First-principles data

hydroxylated (101) face of α-cristobalite (SiO₂) bearing 4.9 Q³ silanols per nm², etch step (*O)Si(OH)3 + H2O(g) + NH3(g) → *OH + NH3(g) + Si(OH)4(g) (H2O breaking the last Si-O back bond, with NH3 as the proton's relay; once the site has reacted with 2 H2O), lateral cell size: 1.63 nm² by HSE06-D3(BJ)//r²SCAN+rVV10 (remark: not checked against measurements) => simultaneous adsorption energy of both reactant molecules (below zero when bound) -1.29 eV, net energy change from isolated reactants to isolated products 0.72 eV, energy change on forming the adsorbed products from the separated reactants -0.90 eV, ΔE_des for removal of both gas-phase products 1.61 eV